Simulation summary

crystal & symmetry & case & method & remark & Bader charge on Ca in the most stable configuration [e] & μ(Ca) in the lowest-energy state [Bohr magnetons] & defect-induced volume change upon relaxation, lowest-energy state [Å^3] & shortest Ca–Ru interatomic distance in the most stable configuration [Å] & shortest Ca–Ti interatomic distance in the most stable configuration [Å] \\
\hline
RuTi & Pm-3m & Ca migration by the vacancy mechanism, starting from Ca on Ru's site and a vacancy of Ru, whose lowest pair has Ca moved to Ti's site & r²SCAN & a structure wasn't relaxed in its final electronic state & 1.14 & 0.03 & 8.0 & 2.71 & 2.92 \\